1. C3 Ge2 S3 Si1 Zn3 [No. 157], P31m ordering, 33% unlike pairs: r²SCAN volume 14.7 Å³/atom
2. Al5 Co2 Sc1 [No. 139]: PET-OMat-S (machine-learned potential) volume 14.6 Å³/atom